{"compound": "sapphire (Al2O3)", "system": "interstitial titanium atom (Ti(i))", "method": "DFT-r2SCAN", "remark": "may be far off, from a poor partition", "Bader charge of the Ti atom (defect charge -2) [e]": 0.25}
{"compound": "stibnite Sb2S3", "space_group": "Pnma", "system": "interstitial Ti", "method": "r2SCAN+rVV10", "remark": "this charge state isn't settled", "Bader charge of the Ti atom (defect charge +4) [e]": 1.79, "Bader charge of the Ti atom (defect charge +3) [e]": 1.65, "Bader charge of the Ti atom (defect charge -3) [e]": 1.55, "Bader charge of the Ti atom (defect charge -4) [e]": 1.58}
{"compound": "bare anatase TiO2(101)", "system": "top Ti atom (originally bonded to 5 O) carrying 3 tfac (the surface has 3 H on its O atoms; tfac = trifluoroacetylacetonate), 1.55 nm² surface cell", "method": "r2SCAN+rVV10", "remark": "a state may be metastable; crowded by its periodic images", "Bader charge of the Ti atom [e]": 2.36, "total Bader charge of the ligands [e]": -1.84, "outward displacement of the Ti atom [Å]": 2.76, "length of the Ti atom's shortest bond to the surface [Å]": 1.77, "number of the Ti atom's remaining bonds to the surface": 1}